{"formula": "α-cristobalite SiO2(101) with a single-silanol density of 4.9 nm⁻²", "case": "band of the O-H stretch of weakly hydrogen-bonded OH bonded to Si (one mode per cell) at the reacting site after the step Zn-O-H* + Hf(NMe2)4 → Zn-O-Hf(NMe2)3* + HNMe2 (earlier: ZnMe2 binds at O-H and loses Me as CH4, then H2O replaces the grafted group's Me with OH, releasing CH4), 1.6 nm² supercell", "xc": "rev-vdW-DF2", "remark": "not checked against measurements; the product may have lower forms", "absolute IR intensity A per cell (E-field perpendicular to the surface) [km/mol]": 16}
{"formula": "Ti3AlC(001)/m-HfO2(001)/Ti3AlC(001) stack", "case": "interstitial H (1.8 Å into the monoclinic HfO2(001) from the electrode's outer plane; nearest its centre are H at 0.0 Å, Ti at 2.0 Å and Hf at 2.1 Å) in a stack", "xc": "PBEsol on r²SCAN geometries", "remark": "atoms' shifts narrowly missed their lab check; one small model of the interface; the stack's own moments are left out", "defect-induced Ti 2p BE shift in the initial-state approximation (one atom, 2.0 Å from the defect center) [eV]": 0.11, "defect-induced initial-state Hf 4f binding-energy shift averaged over 2 atoms 2.1 Å from the defect center [eV]": 0.01, "defect-induced O 1s BE shift in the initial-state approximation (one atom, 2.4 Å from the defect center) [eV]": 0.27, "defect-induced O 1s BE shift in the initial-state approximation (one atom, 2.5 Å from the defect center) [eV]": -0.09, "change in O 1s binding energy on introducing the defect (initial-state model, single atom, lower in value of 2 kinds of site 2.7 Å from the defect centre) [eV]": -0.05, "defect-induced ΔE_B(O 1s) (initial state, one atom 2.7 Å from the defect center, higher of 2 distinct values there) [eV]": 0.07}
{"formula": "RuO2", "sg": "P42/mnm", "case": "interstitial S atom (S_i), H2S/H2 atmosphere at 1 bar per gas, in the absence of compound formation", "xc": "RPBE on rescaled r²SCAN geometries", "remark": "not checked against measurements; run without spin, though r2SCAN would give the crystal moments", "log10 of the equilibrium concentration of dissolved S in atoms per host atom at 100 °C": -56.7, "log10 of the equilibrium concentration of dissolved S in atoms per host atom at 400 °C": -32.9, "log10 of the equilibrium concentration of dissolved S in atoms per host atom at 800 °C": -21.8}
{"formula": "Ir diffusion along the Σ5 (210)[001] symmetric tilt grain boundary in fcc Rh", "xc": "GGA-PBEsol", "remark": "the same calculation in r2SCAN missed its lab check; may depend on the cell's width", "activation energy difference relative to bulk diffusion, along the easiest direction [eV]": -2.07, "lowest grain-boundary diffusion activation energy relative to bulk, including the segregation energy [eV]": -2.09}
{"formula": "amorphous In-Ga-Zn oxide (In:Ga:Zn = 3:1:2)", "case": "Ga atom (bonded to 4 O; 3.60 Å from the defect) at an O vacancy (charge 0; the missing O was bonded to 2 In, 1 Ga and 1 Zn; nearest metals In at 1.7 Å, Ga at 1.8 Å, In at 2.7 Å, Zn at 2.7 Å and Ga at 3.6 Å)", "xc": "r²SCAN", "remark": "such values missed their lab check; a learned potential made the glass", "C_Q(⁷¹Ga) [MHz]": 21.2, "η_Q": 0.06}
{"formula": "a-Ga-Zn-O (cation ratio Ga:Zn = 2:1)", "case": "Ga atom (with a share of the trapped electrons; neighbours O at 1.91, 1.92 and 1.94 Å; nearest metal Ga at 2.67 Å; 1.65 Å from the defect) at an O vacancy (charge 0; the missing O was bonded to 2 Ga and 1 Zn; nearest metals Ga at 1.4 Å, Ga at 1.7 Å, Zn at 2.1 Å, Ga at 3.5 Å and Ga at 3.8 Å)", "xc": "r²SCAN", "remark": "not checked against measurements; a learned potential made the glass; with the core hole its sign may differ", "initial-state gallium 1s core-electron binding energy minus its mean value in the film without defects [eV]": 0.26, "defect-induced initial-state shift in the Ga 1s binding energy of the same atom [eV]": 0.10}
{"formula": "4H-SiC", "case": "B-for-Si substitution adjacent to a Be-for-Si substitution (B_Si–Be_Si), minimum-energy configuration at every charge state", "xc": "HSE", "remark": "not checked against measurements", "hydrostatic strain-induced shift in formation energy for charge state q = -1 at ΔV/V = -1.5%, with E_F at the valence band maximum [meV]": -132, "hydrostatic strain-induced shift in formation energy for charge state q = -1 at ΔV/V = +1.5%, with E_F at the valence band maximum [meV]": 120, "formation enthalpy change of the defect in charge state -1 with -2% equibiaxial strain in the (001) plane, Fermi energy at the valence-band edge [meV]": -497, "formation enthalpy change of the defect in charge state -1 with +2% equibiaxial strain in the (001) plane, Fermi energy at the valence-band edge [meV]": 174, "formation energy at -1% strain under [100] uniaxial stress relative to the unstrained crystal, charge state -1, energetically most favourable orientation, Fermi level at the valence band maximum [meV]": -183, "formation energy at +1% strain under [100] uniaxial stress relative to the unstrained crystal, charge state -1, energetically most favourable orientation, Fermi level at the valence band maximum [meV]": -18}
{"formula": "c-BN", "case": "S-for-N substitution adjacent to an interstitial H atom (S_N–H_i), +1 charge state, S = 1/2, symmetry close to Cs", "xc": "HSE", "remark": "this charge is never the stable one", "total boron spin population [electrons]": 0.55, "total hydrogen spin population [electrons]": 0.14, "total nitrogen spin population [electrons]": 0.27, "total sulfur spin population [electrons]": 0.04}
{"formula": "ZrB2", "sg": "P6/mmm", "case": "Mn migration by the vacancy mechanism, on Zr's site, paired with a vacancy of Zr", "xc": "r²SCAN", "QTAIM (Bader) net atomic charge of Mn at the saddle point [e]": 0.74, "μ(Mn) at the transition state [μB]": 3.43, "relaxation volume ΔV_rel at the transition state [Å³]": -1.4, "minimum Mn-B distance at the transition state [angstrom]": 2.32, "minimum Mn-Zr distance at the transition state [angstrom]": 2.65}
{"formula": "zinc-blende GaP", "case": "interstitial K atom (K_i), chemical potentials referenced to the elemental phases", "xc": "rev-vdW-DF2 with HSE06 band edges", "remark": "a lower state may be missing; not checked against measurements", "formation energy with the Fermi level at midgap [eV]": 3.46, "thermodynamically stable charge state at E_F = E_VBM + E_g/2 [e]": 1}
{"formula": "bare monoclinic HfO2(001)", "case": "O atom (bonded to Ru) of intact adsorbed RuO4, coverage 0.95 per nm²", "xc": "r²SCAN on r²SCAN+rVV10 geometries", "remark": "the surface is metastable, as it has a lower form; a bond of the surface opens", "Bader atomic charge q(O) in the electronic ground state [e]": -0.51}
{"formula": "adsorbate-free wurtzite-type ZnO(10-10)", "case": "O atom (bonded to Mo, and to Zn of the surface) of intact adsorbed MoO2Cl2, coverage = 0.75/nm2", "xc": "HSE06 ΔSCF on r²SCAN+rVV10 geometries", "remark": "its lab check passed, but had no case like this; partly dissociated, with a bond stretched by over 18%; at best metastable, as a reacted form is lower; less sure, as electrons probably drifted into a level that the hole pulls down", "O 1s core-level binding energy (CLBE, from the surface's pre-adsorption vacuum level, aligned to one measured peak) [eV]": 536.48, "O 1s chemical shift referenced to the substrate's own O 1s line [eV]": 1.11}
{"formula": "sphalerite-type CdTe", "case": "P-for-Cd substitution (P_Cd), chemical potentials referenced to the elemental phases", "xc": "HSE", "remark": "not checked against measurements", "formation energy with the Fermi level at midgap [eV]": 3.08, "thermodynamically stable charge state at E_F = E_VBM + E_g/2 [e]": 1, "defect formation energy ΔH_D,q (q = +1, E_F = E_V) [eV]": 2.29, "defect formation energy ΔH_D,q (q = 0, E_F = E_V) [eV]": 3.44}
{"formula": "regular Si–O bond near the nitrided SiO2/Si(001) interface", "case": "0.9 Å into the amorphous SiO2 from interface 1, total charge 0, reaction: among the atoms of Si-O + H2O, a step that breaks O-H and forms Si-O and O-H", "xc": "r²SCAN+rVV10", "remark": "one path at one site in one model; not checked against measurements", "final-state energy on the reaction path, measured from the unreacted neutral site and isolated H2O [eV]": 1.13}
{"formula": "IrAl", "sg": "Pm-3m", "case": "Ti diffusion by exchange with a vacancy, on the Al sublattice, in a pair with one Al vacancy", "xc": "PBEsol on r²SCAN geometries", "remark": "the same calculation in r2SCAN missed its lab check", "diffusion activation energy at constant vacancy concentration [eV]": 3.38}
{"formula": "Co(iPr-amd)2 adsorbed on Si-terminated CoSi2(111) precovered with 2.0 N(CH3)2 per nm²", "case": "1.49 nm² cell, iPr-amd: N,N'-diisopropylacetamidinate", "xc": "r²SCAN+rVV10//rev-vdW-DF2", "remark": "the same calculation in rev-vdW-DF2 missed its lab check on clean surfaces; may be bound too weakly, as this method favours another spin; it binds differently on the clean surface", "weakening of adsorption relative to the clean surface (positive if weaker) [eV]": 1.74}